Computed values

Within WC, the (100) facet of tetragonal Ba1 In2 Pd1 Pt1 (#129) (7.1 Å thick) (remark: doubtful: it includes the strain energy of another functional's geometry) is found to have a surface energy of 0.91 J/m2.

The (100) facet of tetragonal N5 Sc4 Y1 (#87) (3.6 Å thick) was studied in PET-MAD-S 1.6+D3(BJ) (machine-learned potential), where its surface energy equals 1.97 J/m2.

The (11-20) facet of rhombohedral Ta2 W3 (#166) (9.0 Å thick) was studied in r2SCAN, where its surface energy equals 3.21 J/m2.

Within HSE06, the (100) facet of tetragonal Ga1 Hf1 Pd1 Ru1 (#119) (6.3 Å thick) (remark: doubtful: it includes the strain energy of another functional's geometry) is found to have a surface energy of 2.10 J/m2.

The (010) facet of monoclinic Pd5 Pt1 (#12) (12.4 Å thick) was studied in EAM (force field), where its surface energy equals 1.82 J/m2.

The (100) facet of orthorhombic Cs1 Ga1 H4 (#62) (4.9 Å thick) was studied in PBEsol (remark: doubtful: the cells may differ in a second way, such as a distortion that only some of them made, so their differences needn't come from the stated change), where its surface energy equals 0.11 J/m2.

The (11-20) facet of trigonal In6 Mg1 Sn2 (#164) (5.2 Å thick) was studied in optB88-vdW (remark: doubtful: it includes the strain energy of another functional's geometry), where its surface energy equals 0.39 J/m2.

Within AM05, the (110) facet of face-centered cubic ruthenium (8.0 Å thick) (remark: doubtful: it includes the strain energy of another functional's geometry) is found to have a surface energy of 3.28 J/m2.

Within LDA, the (100) facet of tetragonal Ag1 Al1 Cu1 (#107) (7.8 Å thick) (remark: doubtful: it includes the strain energy of another functional's geometry) is found to have a surface energy of 1.62 J/m2.

The (11-20) facet of rhombohedral Cd1 Se1 Te4 Zn4 (#160) (4.3 Å thick) was studied in PET-OMat-S+D3(BJ) (machine-learned potential), where its surface energy equals 0.35 J/m2.

The (10-11) facet of hexagonal Ge6 Ni6 Ti1 (#191) (7.5 Å thick) was studied in PBEsol, where its surface energy equals 1.50 J/m2.

Within WC, the (0001) surface of Ti3Mo2 (R-3m) (9.1 Å film) (remark: doubtful: it includes the strain energy of another functional's geometry) is found to have a surface energy of 2.57 J/m2.

Within GAM, the (100) facet of orthorhombic Al1 Ga2 N2 P1 (#44) (6.8 Å thick) (remark: doubtful: it includes the strain energy of another functional's geometry) is found to have a surface energy of 0.83 J/m2.

Within PBEsol, the (110) surface of Zr2Ti2VN5 (I4mm) (6.5 Å film) is found to have a surface energy of 1.32 J/m2.

The (110) surface of LiTlSe2 (I-42d) (8.4 Å film) was studied in LDA (remark: doubtful: it includes the strain energy of another functional's geometry), where its surface energy equals 0.48 J/m2.

Within HISS, the (110) surface of Fe3CoNi (P4mm) (3.5 Å film) (remark: doubtful: it includes the strain energy of another functional's geometry) is found to have a surface energy of 1.47 J/m2.

Within LDA, the (11-20) facet of hexagonal Pt1 Ru5 (#187) (8.1 Å thick) (remark: doubtful: it includes the strain energy of another functional's geometry) is found to have a surface energy of 3.86 J/m2.

Within HISS, the (001) facet of orthorhombic Ag1 Bi1 In1 (#71) (11.7 Å thick) (remark: doubtful: it includes the strain energy of another functional's geometry) is found to have a surface energy of 0.61 J/m2.

The (001) facet of monoclinic Nb1 O4 V1 (#12) (6.2 Å thick) was studied in PBEsol+SOC (remark: doubtful: it includes the strain energy of another functional's geometry), where its surface energy equals 0.79 J/m2.

The (101) surface of Zr4CoPt (P4/mcc) (8.3 Å film) was studied in PET-OMat-S (machine-learned potential), where its surface energy equals 1.64 J/m2.

Within HSE06, the (11-20) surface of Ti4ZnGeC2 (P-6m2) (6.1 Å film) (remark: doubtful: it includes the strain energy of another functional's geometry) is found to have a surface energy of 2.45 J/m2.

The (001) surface of HgP2 (P43212) (4.9 Å film) was studied in HISS (remark: doubtful: it includes the strain energy of another functional's geometry), where its surface energy equals 0.42 J/m2.

The (001) facet of orthorhombic B2 Mo1 Ni1 (#62) (13.4 Å thick) was studied in PBEsol, where its surface energy equals 2.43 J/m2.

The (110) facet of cubic Co1 Mg1 Ru1 Si1 (#216) (6.2 Å thick) was studied in r²SCAN+rVV10 (remark: doubtful: it includes the strain energy of another functional's geometry), where its surface energy equals 2.14 J/m2.

Within WC, the (11-20) facet of trigonal Be1 Hg1 Mg1 S3 (#156) (3.9 Å thick) (remark: doubtful: it includes the strain energy of another functional's geometry) is found to have a surface energy of 0.37 J/m2.

The (11-20) facet of rhombohedral Al4 Co3 (#160) (5.4 Å thick) was studied in PBEsol, where its surface energy equals 1.70 J/m2.

Within PBEsol, the (11-20) facet of trigonal Al1 C1 N1 Si1 (#156) (6.2 Å thick) is found to have a surface energy of 2.56 J/m2.

Within PBEsol, the (10-10) facet of hexagonal Co5 Mo1 (#189) (15.1 Å thick) is found to have a surface energy of 3.27 J/m2.

Within PET-OMat-S (machine-learned potential), the (100) facet of tetragonal Nb1 Ti1 (#129) (13.0 Å thick) is found to have a surface energy of 1.76 J/m2.

The (11-20) facet of trigonal N2 Ta1 W1 (#156) (7.5 Å thick) was studied in HSE03 (remark: doubtful: it includes the strain energy of another functional's geometry), where its surface energy equals 1.19 J/m2.

Within r2SCAN, the (010) facet of monoclinic Cs1 Li1 Pb1 Se2 (#12) (9.0 Å thick) is found to have a surface energy of 0.21 J/m2.

The (101) facet of tetragonal Ca3 Sr4 (#139) (9.1 Å thick) was studied in optB88-vdW (remark: doubtful: it includes the strain energy of another functional's geometry), where its surface energy equals 0.46 J/m2.